When a Si atom (bonded to 3 H and Cl, and to 2 Cu of the surface) of intact adsorbed SiH3Cl on pristine Cu(111) (at a coverage of 1.14/nm²) is calculated with PBEsol ΔSCF on r2SCAN+rVV10 geometries (remark: not checked against measurements; at best metastable, as a reacted form is lower), the Si 2p3/2 binding energy plus the adsorbate-free surface's work function, minus the 2p3/2 binding energy of Si bonded to 3 H and Cl in gaseous SiH3Cl is -2.30 eV. When a Si atom (in Br3Si; bonded to 3 Br, and to Si of the surface) of reacted SiBr4 (split into Br3Si (on Ni and Si) and Br (on Si)) on pristine NiSi(010) in the Pnma setting with b as the smallest lattice parameter (at a coverage of 0.89/nm²) is calculated with PBEsol ΔSCF on r2SCAN+rVV10 geometries (remark: not checked against measurements; the thin slab distorts; the surface is metastable, as it has a lower form; other products may be lower), the Si 2p3/2 BE shift from Si with 4 bonded Br neighbors in SiBr4 vapor (WF of the adsorbate-free surface added) is -3.09 eV.